Simulation summary

We ran r2SCAN meta-GGA on the (110) facet of CuAsO4 in I41md, No. 109 (6.7 Å thin film) and found that its E_vac − E_VBM is 7.92 eV.
We ran HSE06 hybrid DFT on a neutral Ga vacancy in CaGaI3 in C2/m (30-atom cell) and found that its theoretical largest Eg near the Fermi energy is 3.620 eV and its theoretical HOMO-LUMO gap is 0.000 eV.
When Ni_Fe in FeCoPt2 in Cmmm, No. 65 (1 out of 8) is calculated with r2SCAN meta-GGA, the ΔE_sub is 0.33 eV.
When Mg2PdAu8 in C2/m, No. 12 is calculated with PET-OMAD-S (machine-learned potential), the frequency of the lowest Γ-point optical mode (negative values denote imaginary frequencies) is 59.75 cm-1.
When the (10-11) surface of Ta7Rh6 in R-3m (4.4 Å film) is calculated with HSE06 hybrid DFT, the DOS within ~0.2 eV of EF is 0.721 states/eV per atom.
When Nb_Ta in TaPtS2Se2 in P3m1, No. 156 (1 out of 4) is calculated with rVV10, the DOS within ~0.4 eV of EF is 0.346 states/eV per atom.
We ran r2SCAN meta-GGA on the (11-20) facet of Li2NbF6 in P-31m, No. 162 (9.9 Å thin film) and found that its DOS within ~0.2 eV of EF is 1.153 states/eV per atom.
When a (101) film of Rh5Zn (about 10 Å thick ({331} on the underlying cubic axes), with Ir for the outermost Rh) is calculated with DFT-LDA, the theoretical VBM–CBM gap is 0.00 eV.